At the r2SCAN meta-GGA level, Mo substituting for Ti (8-fold site) in Ti5Rh3 intermetallic (No. 193) (1 out of 20) shows a density of states N(E) averaged over approximately EF ± 0.4 eV of 1.038 states/eV per atom.
At the MS-PBEl level, the (110) surface plane of cubic Rb3Bi (No. 225) (film 9.5 angstroms in thickness) shows an electron affinity χ of 2.38 eV.
According to r2SCAN meta-GGA, CeO (cerium oxide) (No. 225) has a calculated band-gap energy of 0.00 eV.
At the rVV10 level, a nanosheet of Hf3VSe6Te2 (No. 6) (2-layer) shows a density of states N(E) averaged over approximately EF ± 0.2 eV of 0.442 states/eV per atom, a spin polarization near EF of 74.60 % and a maximum local spin moment of 1.440 μ_B.
According to DFT-LDA, Pb substituting for In (site 2 of 5) in In5GaSe6 (indium gallium selenide) (No. 156) (1 out of 20) (remark: doubtful: it includes the strain energy of another functional's geometry) has a ΔE_sub of 1.33 eV.
At the PET-OMat-S (machine-learned potential) level, WIr5Al4 intermetallic (No. 123) shows a mean atomic volume of 14.0 Å^3/atom.
According to DFT (PBEsol), Co3Pd intermetallic (No. 123) has a density of states N(E) averaged over approximately EF ± 0.4 eV of 1.094 states/eV per atom, a spin polarization near EF of -65.44 % and a maximum local spin moment of 1.791 μ_B.
According to optB88-vdW, the (101) surface of HfTa4Si3 (I4/mcm) (6.8 Å film) has a density of states N(E) averaged over approximately EF ± 0.2 eV of 0.719 states/eV per atom.
At the HSE06 hybrid DFT level, BaH2O7Br2 (No. 15) shows a calculated largest spacing between adjacent energy levels near the Fermi level of 6.213 eV and a calculated electronic gap between occupied and empty levels of 6.213 eV.
At the DFT (PBEsol) level, Te substituting for In in InS (indium sulfide) (No. 58) (6.25% Te substitution) shows a calculated largest spacing between adjacent energy levels near the Fermi level of 0.562 eV and a calculated electronic gap between occupied and empty levels of 0.000 eV. Measurements on undoped InS (orthorhombic, Pnnm) find a band gap of 1.9 eV.
At the MACE-MPA-0 (machine-learned potential) level, MgY5Sc4 intermetallic (No. 123) shows a bulk elastic modulus of 42 GPa.
According to r2SCAN meta-GGA, Zn substituting for Cu in BaLaCuO4 (barium lanthanum copper oxide) (No. 107) (1 out of 5) (remark: doubtful: the average over energy may be far from the value at the Fermi level itself, and can even change the other way) has a density of states N(E) averaged over approximately EF ± 0.4 eV of 0.258 states/eV per atom.
At the r2SCAN meta-GGA level, a neutral Cu-on-Au antisite defect (next to 3 Au) in La2Au3Cu intermetallic (No. 25) (periodic cell with 24 atoms) shows a density of states N(E) averaged over approximately EF ± 0.4 eV of 0.669 states/eV per atom.
According to PET-OMat-S (machine-learned potential), SrPd2In intermetallic (No. 194) has a C44 of 17.63 GPa, a VRH Poisson's ratio of 0.272, a longitudinal wave speed cL in a polycrystal of 3.217 km/s, a S-wave velocity of the polycrystalline material of 1.801 km/s and a ΘD (elastic) of 206.4 K.
According to HSE06 hybrid DFT, Ag2CdGeS4 (Pmn21) has a lattice parameter a of 7.833 Å, a cell length b of 7.137 Å and a unit cell dimension c of 6.663 Å.
According to MACE-MPA-0+D3(BJ) (machine-learned potential), LiBa2Sr2Bi3O12 (No. 69) has a mean atomic volume of 15.1 Å^3/atom.
At the TASK level, the (010) surface of Cs2Al2P2S (C2/m) (5.9 Å film) shows an electron affinity χ of 1.20 eV.
At the HSE06 hybrid DFT level, V3Ru (Fm-3m) shows a density of states N(E) averaged over approximately EF ± 0.4 eV of 0.526 states/eV per atom.
At the r2SCAN meta-GGA level, Cs substituting for Ba (next to 6 Ba, 3 Pt and 4 Si) in Ba2PtSi (barium platinum silicide) (No. 38) (1 out of 16) shows a ΔE_sub of 1.11 eV.
According to r2SCAN+D3(BJ)-ATM, the (110) surface plane of RhAsS (No. 198) (film 4.1 angstroms in thickness) has a surface energy σ of 1.67 J/m².
At the PBEsol+DMFT level, a neutral C-on-N antisite defect (next to 6 Ta) in Ta3V2CN4 (No. 187) (periodic cell with 40 atoms) shows a highest long-lived on-site d-electron moment in the paramagnetic (PM) phase of 0.237 μ_B and a max. instantaneous d moment of 1.728 μ_B.
According to optPBE-vdW, AlSb (aluminum antimonide) (No. 136) has a calculated band-gap energy of 0.84 eV. Measurements on AlSb (cubic, F-43m) find a band gap of 1.62 eV (298 K).
At the r2SCAN meta-GGA level, Sr2Zn4InAl3 intermetallic (No. 115) shows a lattice parameter a of 4.374 Å and a unit cell dimension c of 11.19 Å.
At the r2SCAN+rVV10 level, the (111) surface plane of Cs2PoI6 (No. 225) (film 20.3 angstroms in thickness) shows an electron affinity χ of 4.19 eV.